beta-CuI (space group P-3m1) was studied in r2SCAN+rVV10, where its highest hole effective mass in any crystal direction equals 2.99 m₀, its energy separation between the highest and second-highest valence bands at the VBM k-point equals 0.00 eV, its minimum CB to CB+1 separation ΔE_min around the CBM equals 1.33 eV, its minimum splitting between the top two valence bands near the VBM equals 0.00 eV and its electron effective mass averaged in the layer plane equals 0.31 m₀. Measurements on CuI (F-43m) find a hole mass of 1.4 m_e (from emission band temperature shift, exciton-electron collision emission).

Within r²SCAN, cubic spinel Zn2GeO4 is found to have a highest hole effective mass in any crystal direction of 2.31 m₀, an energy separation between the highest and second-highest valence bands at the VBM k-point of 0.00 eV, a minimum CB to CB+1 separation ΔE_min around the CBM of 1.88 eV and a minimum splitting between the top two valence bands near the VBM of 0.00 eV.

Within r²SCAN, monoclinic Mn2ZnAs2 (space group Cm) (remark: or more) is found to have a highest hole effective mass in any crystal direction of 50 m₀.

tetragonal Cd2SiO4 (space group I4/mmm) was studied in a calculation of effective masses (r2SCAN on HSE06's structure, without spin-orbit coupling) (remark: or more), where its highest hole effective mass in any crystal direction equals 50 m₀.

Within r2SCAN+rVV10, sulvanite-type Cu3TaTe4 is found to have a highest hole effective mass in any crystal direction of 0.57 m₀, an energy separation between the highest and second-highest valence bands at the VBM k-point of 0.00 eV, a minimum CB to CB+1 separation ΔE_min around the CBM of 0.37 eV, a minimum splitting between the top two valence bands near the VBM of 0.00 eV and a limited conduction-band density-of-states mass of 2.35 m₀.

Within r2SCAN+rVV10, hexagonal Mn4Se3S (space group P-6m2) is found to have a highest hole effective mass in any crystal direction of 0.66 m₀, an energy separation between the highest and second-highest valence bands at the VBM k-point of 0.00 eV, a minimum CB to CB+1 separation ΔE_min around the CBM of 0.05 eV and a minimum splitting between the top two valence bands near the VBM of 0.00 eV.

monoclinic PbCu2O2 (space group C2/c) was studied in r²SCAN, where its highest hole effective mass in any crystal direction equals 5.11 m₀, its energy separation between the highest and second-highest valence bands at the VBM k-point equals 0.28 eV, its minimum CB to CB+1 separation ΔE_min around the CBM equals 0.89 eV and its minimum splitting between the top two valence bands near the VBM equals 0.17 eV.

monoclinic AgPH2Se2 (space group C2/m) was studied in r²SCAN, where its highest hole effective mass in any crystal direction equals 6.52 m₀, its energy separation between the highest and second-highest valence bands at the VBM k-point equals 0.34 eV, its minimum CB to CB+1 separation ΔE_min around the CBM equals 0.78 eV, its minimum splitting between the top two valence bands near the VBM equals 0.14 eV and its ⟨mh*⟩ parallel to the layers (r²SCAN) equals 0.75 m₀.

Within r²SCAN, TlAsO4 (space group I-4) is found to have a highest hole effective mass in any crystal direction of 3.87 m₀, an energy separation between the highest and second-highest valence bands at the VBM k-point of 0.26 eV, a minimum same-k energy spacing from the lowest conduction band to the next near the conduction band minimum of 5.00 eV and a minimum splitting between the top two valence bands near the VBM of 0.21 eV.

Within r2SCAN+rVV10, orthorhombic OsSb2 (space group Pnnm) is found to have a highest hole effective mass in any crystal direction of 0.80 m₀, an energy separation between the highest and second-highest valence bands at the VBM k-point of 0.00 eV, a minimum CB to CB+1 separation ΔE_min around the CBM of 0.58 eV, a minimum splitting between the top two valence bands near the VBM of 0.00 eV and an average effective mass of the heavier carrier of 0.66 m₀.

tetragonal LiBO2 (space group I-42d) was studied in r²SCAN, where its highest hole effective mass in any crystal direction equals 2.015 m₀ and its energy separation between the highest and second-highest valence bands at the VBM k-point equals 0.28 eV.

wolframite-type ScTaO4 was studied in r2SCAN+rVV10, where its highest hole effective mass in any crystal direction equals 6.674 m₀, its energy separation between the highest and second-highest valence bands at the VBM k-point equals 0.24 eV and its electron Fermi surface complexity factor equals 3.6.

Within r²SCAN, hexagonal GeSi (space group P63mc) is found to have a highest hole effective mass in any crystal direction of 0.56 m₀, a hole density-of-states effective mass of 0.67 m₀, an energy separation between the highest and second-highest valence bands at the VBM k-point of 0.00 eV, a minimum splitting between the top two valence bands near the VBM of 0.00 eV and an electron Fermi surface complexity factor of 13.7.

Within r2SCAN+rVV10, tetragonal BaPb4S5 (space group I4/m) is found to have a highest hole effective mass in any crystal direction of 0.77 m₀, an energy separation between the highest and second-highest valence bands at the VBM k-point of 0.53 eV, a minimum CB to CB+1 separation ΔE_min around the CBM of 0.47 eV, a minimum splitting between the top two valence bands near the VBM of 0.27 eV, an energy of the lowest opposite-spin conduction state above the conduction band minimum of 0.00 eV and an absolute VBM offset between spin channels of 0.00 eV.

orthorhombic NaCaI3 (space group Pnma) was studied in r2SCAN+rVV10, where its highest hole effective mass in any crystal direction equals 4.81 m₀, its energy separation between the highest and second-highest valence bands at the VBM k-point equals 0.15 eV, its minimum CB to CB+1 separation ΔE_min around the CBM equals 0.00 eV, its minimum splitting between the top two valence bands near the VBM equals 0.06 eV, its energy of the lowest opposite-spin conduction state above the conduction band minimum equals 0.00 eV and its absolute VBM offset between spin channels equals 0.00 eV.

tetragonal Ga2GeTe (space group P-4m2) was studied in r²SCAN, where its highest hole effective mass in any crystal direction equals 0.39 m₀, its hole density-of-states effective mass equals 0.80 m₀, its energy separation between the highest and second-highest valence bands at the VBM k-point equals 0.00 eV, its minimum splitting between the top two valence bands near the VBM equals 0.00 eV and its average effective mass of the heavier carrier equals 0.35 m₀.